Simulation summary

- Sn₂In₄Sr₃ (space group C2/m, #12): r2SCAN meta-GGA plasma frequency 1.70 eV, rms Fermi velocity 4.07 ×10⁵ m/s, resistivity times mean free path 75.1 ×10⁻¹⁶ Ω m², lowest plasma frequency 1.41 eV, highest plasma frequency 1.85 eV, resistivity times mean free path along best axis 65.2 ×10⁻¹⁶ Ω m²
- Zn₃AgSc₄ (space group P4/mmm, #123): r2SCAN meta-GGA permittivity at 633 nm (ε1) -0.90, permittivity at 633 nm (ε2) 14
- Sn₂Pd₈As (space group P4/mmm, #123): r2SCAN meta-GGA resistivity times mean free path along worst axis 22.2 ×10⁻¹⁶ Ω m²
- Rb3TbEr2S6 (space group C2/m): r²SCAN+rVV10 shifted to the HSE06 gap (remark: 4f levels left out) onset of direct absorption at 1 per μm 3.91 eV, computed onset above band gap 0.70 eV, onset of direct absorption at 10 per μm 3.97 eV, direct absorption at 589 nm 0.00 per μm, efficiency of an ideal solar cell 0.5 μm thick by direct absorption 0.1 %
- Rh₂YB (space group Cmcm, #63): r2SCAN meta-GGA mean Bader charge (Y) 1.76 e, mean Bader charge (Rh) -0.86 e, mean Bader charge (B) -0.03 e
- Th₂CmO₆ (space group P3̄m1, #164): r2SCAN meta-GGA computed band gap 0.00 eV
- PtIrHf₂ (space group Cmcm, #63): r2SCAN meta-GGA interband ε2 (0.5 eV) 41, interband ε2 (0.75 eV) 30, interband ε2 (1 eV) 32, interband ε2 (1.25 eV) 30, interband ε2 (1.5 eV) 24, interband ε2 (2 eV) 20
- TmTbK₂S₄ (space group P2/m, #10): r²SCAN+rVV10 distance to the next valence band 0.00 eV